First-principles data

Be1 Mg1 Se2 in #122 by r2SCANh => net spin moment 0.00 μ_B/atom
FeScGaAlN4 in P3m1 by r2SCAN meta-GGA => average volume per atom 11.2 Å³/atom
Al2V2O7 in P-1 by r2SCAN meta-GGA (remark: the magnetic order is undecided) => net spin moment 0.18 μ_B/atom
Rb3 S2 Se1 in #55 by r2SCAN+rVV10 => average volume per atom 29.8 Å³/atom
La3LuO6 in C2/m by r2SCAN meta-GGA => average volume per atom 15.9 Å³/atom
Lu1 O6 Sc3 in #206 by r2SCAN meta-GGA => formation energy -3.84 eV/atom
Ag5 Bi3 Sr1 in #129 by r2SCAN meta-GGA => net spin moment 0.00 μ_B/atom
Ba2GdRuO6 in Fm-3m by r2SCAN meta-GGA => maximum magnetic moment on an individual atom 6.82 μ_B, net magnetization 0.00 T, E(lowest non-FM order) − E(FM) -44.4 meV per magnetic atom
Be2 In1 N5 Si2 in #166 by r2SCAN meta-GGA => net spin moment 0.00 μ_B/atom
Ga1 Pa4 Se3 in #221 by r2SCAN meta-GGA => net spin moment 0.20 μ_B/atom
Mo6 S1 Se5 Sr1 in #6 by r2SCAN+rVV10 => density 6.33 g/cm^3, formation energy with respect to competing phases 17 meV atom⁻¹, cohesive energy of the solid 5.02 eV/atom
H1 Ni1 O2 in #8 by r2SCAN+rVV10 (remark: the magnetic order is undecided) => maximum magnetic moment on an individual atom 0.87 μ_B, net magnetization 0.36 T, E(lowest non-FM order) − E(FM) 1 meV per magnetic atom